Relaxed structures from a DFT study of Si2H6 adsorbed on Si-terminated C54-TiSi2(111) precovered with 1.7 C6H6 per nm²

They can include metastable forms and reference structures, such as a clean host or a free molecule. Learned potentials proposed many of the starting structures, and made any amorphous part.

A slab (C18H24Si66Ti32), relaxed in rev-vdW-DF2 with the first 40 atoms held:
140
Lattice="13.9682 0 0 -5.9337 13.0041 0 0 0 27.5" pbc="T T F"
Si 10.981 0.555 6
Si 1.509 2.181 6
Si 6.006 3.806 6
Si 10.502 5.432 6
Si 1.03 7.057 6
Si 5.526 8.683 6
Si -3.946 10.308 6
Si 0.551 11.934 6
Si 8.08 1.548 6.934
Si -1.392 3.174 6.934
Si 3.104 4.799 6.934
Si 7.601 6.425 6.934
Si -1.871 8.05 6.934
Si 2.625 9.676 6.934
Si 7.122 11.301 6.934
Si -2.35 12.927 6.934
Ti 13.449 0.798 7.256
Ti 3.977 2.423 7.256
Ti 8.473 4.049 7.256
Ti -0.999 5.674 7.256
Ti 3.498 7.3 7.256
Ti 7.994 8.925 7.256
Ti -1.478 10.551 7.256
Ti 3.019 12.176 7.256
Ti 6.051 0.165 8.19
Ti 10.548 1.791 8.19
Ti 1.076 3.416 8.19
Ti 5.572 5.042 8.19
Ti 10.068 6.667 8.19
Ti 0.597 8.293 8.19
Ti 5.093 9.918 8.19
Ti -4.379 11.544 8.19
Si 1.948 1.04 8.512
Si 6.445 2.666 8.512
Si 10.941 4.291 8.512
Si 1.469 5.917 8.512
Si 5.965 7.542 8.512
Si -3.506 9.168 8.512
Si 0.99 10.793 8.512
Si 5.486 12.419 8.512
Si 8.508 0.454 9.456
Si 13.003 2.082 9.457
Si 3.531 3.705 9.455
Si 8.027 5.332 9.457
Si -1.445 6.957 9.455
Si 3.052 8.581 9.458
Si 7.549 10.208 9.457
Si -1.925 11.833 9.457
Si 4.337 1.294 9.734
Si 8.833 2.921 9.742
Si -0.638 4.546 9.734
Si 3.858 6.171 9.74
Si 8.355 7.795 9.737
Si -1.118 9.423 9.741
Si 3.379 11.047 9.736
Si 7.875 12.673 9.741
Si 10.919 0.667 10.542
Si 1.444 2.29 10.54
Si 5.939 3.915 10.538
Si 10.434 5.541 10.539
Si 0.965 7.168 10.548
Si 5.462 8.792 10.542
Si -4.009 10.418 10.544
Si 0.485 12.045 10.533
Ti 6.817 1.526 11.136
Ti 11.313 3.155 11.139
Ti 1.841 4.778 11.132
Ti 6.338 6.403 11.134
Ti -3.135 8.027 11.137
Ti 1.362 9.657 11.139
Ti 5.859 11.281 11.135
Ti -3.613 12.908 11.138
Ti 13.369 0.938 11.908
Ti 3.891 2.563 11.893
Ti 8.393 4.189 11.908
Ti -1.083 5.816 11.895
Ti 3.413 7.439 11.904
Ti 7.908 9.066 11.898
Ti -1.558 10.691 11.908
Ti 2.937 12.316 11.898
Si 4.697 0.223 12.263
Si 9.187 1.85 12.276
Si -0.278 3.475 12.258
Si 4.207 5.102 12.279
Si 8.707 6.724 12.271
Si -0.764 8.35 12.273
Si 3.733 9.978 12.268
Si 8.23 11.602 12.273
Si 11.065 0.453 12.899
Si 1.597 2.095 12.902
Si 6.089 3.708 12.891
Si 10.588 5.351 12.904
Si 1.117 6.958 12.909
Si 5.612 8.587 12.9
Si -3.859 10.206 12.9
Si 0.641 11.851 12.891
H 11.634 3.103 15.273
H -0.713 4.991 15.269
H 4.437 1.781 15.415
H 8.075 8.149 15.421
H 6.384 6.327 15.508
H -3.122 12.903 15.486
C -1.311 2.944 15.623
C -0.399 4.003 15.616
C 4.78 0.774 15.666
C 8.376 7.139 15.708
C -2.068 12.721 15.711
C 7.426 6.117 15.762
C 6.134 0.538 15.914
H 6.853 1.359 15.857
C 0.918 3.796 16.031
H 1.634 4.621 16.013
C 9.711 6.868 16.016
H 10.456 7.666 15.966
H -2.344 10.606 16.047
C -1.629 11.432 16.017
H 12.347 0.852 16.063
C 13.059 1.68 16.059
C 7.81 4.825 16.128
H 7.063 4.029 16.176
C 0.64 12.248 16.21
C -0.276 11.194 16.267
C 9.144 4.554 16.439
C 10.095 5.575 16.381
H 1.7 12.061 16.392
C 0.406 1.472 16.48
C 1.32 2.529 16.463
H 0.069 10.183 16.492
H 11.137 5.364 16.632
H 9.444 3.545 16.731
H 0.718 0.485 16.827
H 2.349 2.367 16.793
H 4.598 3.343 18.023
H 3.31 0.163 19.261
H 5.735 0.112 19.366
Si 4.573 3.077 19.497
Si 4.511 0.77 19.909
H 3.367 3.746 20.07
H 5.792 3.692 20.102
H 4.439 0.518 21.379
